Compound  Symmetry  System  Theory  Remark  Theoretical band gap [eV]
IrPtGe4  -  (110) film, ≈8 Å thick, Ir → Pd substitution at the outermost Ir sites  HSEsol  -  0.0
KHO(010)  P21/c  film thickness 7.9 Å  HSEsol  -  4.3
Zr2Ni2Sn  P42/mnm  (100) surface, 7.0 Å film  PBEsol+DMFT  -  0.0
BaSrAu6Ga4  P6/mmm  -  HSE  -  0.0
RbCrCl3  C2/c  -  HSE  not the ground state  3.3
Sc2FePt  P4/mmm  -  HSE  -  0.0
PdNi2B(010)  Cmcm  film thickness 8.3 Å  HSE03  -  0.0
ZrSnPtS6  Cm  -  rVV10  -  0.9
CsMgBr3(10-10)  P63/mmc  film thickness 6.5 Å  evGW0@r2SCAN  doubtful  7.7
CuAgHgSnTe4  C2  -  HSE  -  0.3
CaIrGaAl  R3m  -  HSE  -  0.0
TaNb2Ru5(100)  Pbam  film thickness 13.5 Å  LDA  -  0.0
RbNbCl6(11-20)  R-3  film thickness 14.1 Å  HSE  -  3.4
CaCo2BP(100)  I4mm  film thickness 3.6 Å  HSE12s  -  0.0
CaLaZnIn  -  (110) film, about 8 Å thick, with Ba for the outermost Ca  r²SCAN  -  0.0
TiRh2Si(100)  I4/mmm  film thickness 5.9 Å  HSE  -  0.0